Computed values

Crystal, Space group, Method, Modulus of rigidity [GPa], Elastic modulus (E) [GPa]
Mg₃NiO₄, "I4/mmm, tetragonal", r2SCAN+U+rVV10, 131, 316
TiW₂Tc, "F-43m, cubic", r2SCAN, 114, 301